DFT results

We ran r2SCAN+rVV10//rev-vdW-DF2 on the reaction Si2Cl6* → 2 SiCl3* on Si-terminated tetragonal MoSi2(112) (remark: the same calculation in rev-vdW-DF2 missed its lab check; the path may rise further; only an estimate, as no saddle converged) and found that its energy barrier for the surface reaction from the adsorbed initial state is 0.69 eV and its apparent activation energy relative to the gas-phase reactant is 0.09 eV.
When the elementary step CHCC* + * → CH* + C2* on Mo(110) is calculated with RPBE//rev-vdW-DF2, the energy barrier for the surface reaction from the adsorbed initial state is 0.48 eV.
We ran optB88-vdW//rev-vdW-DF2 on CH3CHC* → CH2CHC* + H* on the Al-terminated RuAl(100) surface (remark: the same calculation in rev-vdW-DF2 missed its lab check) and found that its energy barrier for the surface reaction from the adsorbed initial state is 1.26 eV.
When the elementary step CH3CHCH* → CH3CHC* + H* at the Al/Co-terminated (110) surface of CoAl is calculated with rev-vdW-DF2 (remark: this method missed its lab check), the energy barrier for the surface reaction from the adsorbed initial state is 0.35 eV.
When surface decomposition of SiHCl3* to SiHCl2* + Cl* on the Si termination of TiSi2(111) in the C54 phase is calculated with optB88-vdW//rev-vdW-DF2 (remark: the same calculation in rev-vdW-DF2 missed its lab check; an adsorbed state has a lower form, perhaps behind a barrier; a pose with a barely broken bond is lower; a lower path, on which other bonds change too, may exist), the energy barrier for the surface reaction from the adsorbed initial state is 0.71 eV.
We ran rev-vdW-DF2 on SiHF3(ads) → SiF3(ads) + H(ads) on the Ir(111) surface (remark: this method missed its lab check; the path may rise further; it probably has a faster way to split; only an estimate, as no saddle converged) and found that its energy barrier for the surface reaction from the adsorbed initial state is 0.01 eV and its apparent activation energy relative to the gas-phase reactant is -0.21 eV.
We ran r2SCAN+rVV10//rev-vdW-DF2 on the reaction MoO(HCl)NCl3* → MoONCl3* + HCl* on Mo/N-terminated β-Mo2N(001) (remark: the same calculation in rev-vdW-DF2 missed its lab check; only an estimate, as no saddle converged) and found that its energy barrier for the surface reaction from the adsorbed initial state is 0.30 eV.
We ran RPBE//rev-vdW-DF2 on the reaction AlHF2* → AlF2* + H* on Al/Ni-terminated NiAl(110) and found that its energy barrier for the surface reaction from the adsorbed initial state is 0.05 eV and its apparent activation energy relative to the gas-phase reactant is -1.26 eV.